DFT results

We ran LAK on neutral antisite aluminum on the hafnium sublattice in C14 HfAl₂ (P6₃/mmc) (periodic cell with 36 atoms) and found that its density of states within about 0.4 eV of the Fermi energy is 0.349 states/eV per atom.

When CaMg2 (P63/mmc) is calculated with PBE (remark: doubtful), the density of states within about 0.4 eV of the Fermi energy is 0.731 states/eV per atom.

When SnGe (Pm) is calculated with LDA, the density of states within about 0.4 eV of the Fermi energy is 0.106 states/eV per atom.

When a neutral Ag-on-Li antisite (next to 4 Ag and 4 Li) in Li2AgIn (F-43m) (32-atom cell) is calculated with r²SCAN, the density of states within about 0.4 eV of the Fermi energy is 0.318 states/eV per atom.

We ran GFN1-xTB (tight binding) on Nb₂Mo₂SeS₅ (Pm) and found that its density of states within about 0.4 eV of the Fermi energy is 0.513 states/eV per atom, its G_H is 45.18 GPa, its VRH-averaged elastic modulus E is 111.8 GPa, its largest normal-mode wavenumber at the simulation cell's Brillouin-zone center is 354.9 cm^-1, its ΔH_mix relative to NbMoSe₃ (P21/m) and NbMoS₃ (P21/m) is -19.33 meV per atom and its VRH Poisson's ratio is 0.237.

When phosphorus incorporated on the nitrogen sublattice in cubic ZrN (1 in every 16 substituted) is calculated with PBEsol, the density of states within about 0.4 eV of the Fermi energy is 0.319 states/eV per atom.

We ran PBEsol on neutral antisite aluminum on the titanium sublattice in TiCo₂Al (P4/mmm) (periodic cell with 32 atoms) and found that its density of states within about 0.4 eV of the Fermi energy is 0.666 states/eV per atom.

We ran r²SCAN on a neutral Hf vacancy in rock-salt HfN (Fm-3m) (32-atom cell) and found that its density of states within about 0.4 eV of the Fermi energy is 0.271 states/eV per atom.

When zirconium incorporated on the strontium sublattice in C14 SrMg₂ (P6₃/mmc) (25% Zr substitution) is calculated with PBEsol, the density of states within about 0.4 eV of the Fermi energy is 0.930 states/eV per atom.

When Hf₃Zr₂N₅ (R-3m) is calculated with PBEsol, the density of states within about 0.4 eV of the Fermi energy is 0.304 states/eV per atom.

We ran PBEsol on Ge₂Sn₃ (C2/m) and found that its density of states within about 0.4 eV of the Fermi energy is 0.192 states/eV per atom.

When W3MoGeSi7 (Pm) is calculated with rev-vdW-DF2, the density of states within about 0.4 eV of the Fermi energy is 0.139 states/eV per atom.

We ran r²SCAN on Ti4Mo4C5 (Cm) and found that its density of states within about 0.4 eV of the Fermi energy is 0.493 states/eV per atom.

We ran WC on a 2D form of HfSnS₂Se₂ and found that its density of states within about 0.4 eV of the Fermi energy is 0.280 states/eV per atom.

When neutral antisite cadmium on the arsenic sublattice in Pt₅CdAs (P4/mmm) (periodic cell with 28 atoms) is calculated with RPBE (remark: doubtful), the density of states within about 0.4 eV of the Fermi energy is 0.598 states/eV per atom.

When Pd₂Co₃ (C2/m) is calculated with PBEsol, the density of states within about 0.4 eV of the Fermi energy is 1.082 states/eV per atom, the spin polarization around the Fermi energy is -65.88 % and the largest local spin magnetic moment μ_spin is 1.874 μB.